First-principles data

Formula; Space group; Theory; Result
Ba₂CaCuMn₂F₁₄; C2/c; r2SCAN+U; "nearest neighbours (Mn–F) 1.83 Å; nearest neighbours (Cu–F) 1.90 Å; nearest neighbours (Ca–F) 2.27 Å; nearest neighbours (Ba–F) 2.68 Å"
Ag₂MnF₈; P-3m1; r2SCAN+U; "nearest neighbours (Mn–F) 1.81 Å; nearest neighbours (Ag–F) 2.06 Å"
La₃Mg₂Pd₃In; Amm2; r2SCAN; "nearest neighbours (Mg–Pd) 2.74 Å; nearest neighbours (Pd–In) 2.82 Å; nearest neighbours (La–Pd) 3.11 Å"
Mn₅S₈; F-43m; r2SCAN; nearest neighbours (Mn–S) 2.34 Å
Mo2Cr4Ge3C3; C2/c; r2SCAN; "nearest neighbours (Mo–C) 2.00 Å; nearest neighbours (Cr–C) 2.05 Å; nearest neighbours (Cr–Ge) 2.61 Å"
Ca₄Pt₂Zn₃; C2/m; r2SCAN; "nearest neighbours (Pt–Zn) 2.57 Å; nearest neighbours (Ca–Pt) 2.88 Å"
Sc₂Co₇; C2/m; r2SCAN; "nearest neighbours (Co–Co) 2.34 Å; nearest neighbours (Sc–Co) 2.76 Å"
Fr₂AgBiI₆; Fm-3m; r2SCAN+rVV10; "nearest neighbours (Ag–I) 2.96 Å; nearest neighbours (Bi–I) 3.06 Å; nearest neighbours (Fr–I) 4.26 Å"
Na₅GaSn₂; P2₁/m; r2SCAN; "nearest neighbours (Ga–Sn) 2.52 Å; nearest neighbours (Na–Sn) 3.08 Å"
Ga3Sn; Cmcm; r2SCAN; "nearest neighbours (Ga–Ga) 2.67 Å; nearest neighbours (Ga–Sn) 2.96 Å"
Rh3Zn5; I4/mmm; r2SCAN; "nearest neighbours (Rh–Zn) 2.55 Å; nearest neighbours (Zn–Zn) 2.61 Å"
Rb₂LiPCl₆; Fm-3m; r2SCAN+rVV10; "nearest neighbours (P–Cl) 2.41 Å; nearest neighbours (Li–Cl) 2.54 Å; nearest neighbours (Rb–Cl) 3.50 Å"
Sr₄Ag₃Ge; Pmm2; r2SCAN; "nearest neighbours (Ag–Ge) 2.74 Å; nearest neighbours (Ag–Ag) 2.82 Å; nearest neighbours (Sr–Ag) 3.22 Å; nearest neighbours (Sr–Ge) 3.24 Å"
ScCu5Zn7; Imm2; r2SCAN; "nearest neighbours (Cu–Cu) 2.43 Å; nearest neighbours (Cu–Zn) 2.46 Å; nearest neighbours (Sc–Zn) 2.88 Å"
Cs₃Ca₂PuO₆; C2/m; r2SCAN+U; "nearest neighbours (Pu–O) 2.18 Å; nearest neighbours (Ca–O) 2.43 Å; nearest neighbours (Cs–O) 3.00 Å"
K3CeAc2S6; C2/m; r2SCAN+rVV10; "nearest neighbours (Ce–S) 2.89 Å; nearest neighbours (Ac–S) 2.99 Å; nearest neighbours (K–S) 3.22 Å"
Ru₂ZnSi; Cmcm; r2SCAN; "nearest neighbours (Ru–Si) 2.47 Å; nearest neighbours (Ru–Zn) 2.56 Å"
CaMgCu₁₀; Pmmm; r2SCAN; "nearest neighbours (Cu–Cu) 2.42 Å; nearest neighbours (Mg–Cu) 2.74 Å; nearest neighbours (Ca–Cu) 2.90 Å"
Zr2NiSi2; C2/m; r2SCAN; "nearest neighbours (Ni–Si) 2.27 Å; nearest neighbours (Zr–Si) 2.71 Å"
ScIr5Ga4; P4/mmm; r2SCAN; "nearest neighbours (Ir–Ga) 2.56 Å; nearest neighbours (Sc–Ir) 2.85 Å"
Mo3Zn3N; Fd-3m; r2SCAN; "nearest neighbours (Mo–N) 2.13 Å; nearest neighbours (Zn–Zn) 2.44 Å"
MnPd₅Au₆; Cmmm; r2SCAN; "nearest neighbours (Pd–Au) 2.79 Å; nearest neighbours (Mn–Au) 2.82 Å; nearest neighbours (Mn–Pd) 2.82 Å"
Ra2CoNbO6; I4/mmm; r2SCAN+U; "nearest neighbours (Co–O) 1.89 Å; nearest neighbours (Nb–O) 1.98 Å; nearest neighbours (Ra–O) 2.89 Å"
Ag₃TaF₈; C222; r2SCAN+rVV10; "nearest neighbours (Ta–F) 1.89 Å; nearest neighbours (Ag–F) 2.11 Å"
V₅MoSb₂; P-4m2; r2SCAN; "nearest neighbours (V–V) 2.45 Å; nearest neighbours (V–Mo) 2.48 Å; nearest neighbours (V–Sb) 2.73 Å"
MgTaTeO₆; P-31c; r2SCAN; "nearest neighbours (Ta–O) 2.00 Å; nearest neighbours (Te–O) 2.04 Å; nearest neighbours (Mg–O) 2.19 Å"
Y₂Rh; Pnma; r2SCAN; nearest neighbours (Y–Rh) 2.73 Å
Cu₂MnSbS₄; I-42m; r2SCAN; "nearest neighbours (Cu–S) 2.30 Å; nearest neighbours (Mn–S) 2.37 Å; nearest neighbours (Sb–S) 2.56 Å"
TiFeAl₅; P4/mmm; r2SCAN; "nearest neighbours (Fe–Al) 2.42 Å; nearest neighbours (Al–Al) 2.64 Å; nearest neighbours (Ti–Al) 2.82 Å"
CaPb₃I₂Br₆; C2/m; r2SCAN+rVV10; "nearest neighbours (Ca–Br) 2.88 Å; nearest neighbours (Pb–Br) 3.03 Å; nearest neighbours (Pb–I) 3.17 Å"
strontium hexafluorotitanate; Fm-3m; r2SCAN; "nearest neighbours (Ti–F) 1.87 Å; nearest neighbours (Sr–F) 2.41 Å"
PaHICl; R3m; r2SCAN+rVV10; "nearest neighbours (Pa–H) 2.25 Å; nearest neighbours (Pa–Cl) 2.91 Å; nearest neighbours (H–I) 3.16 Å"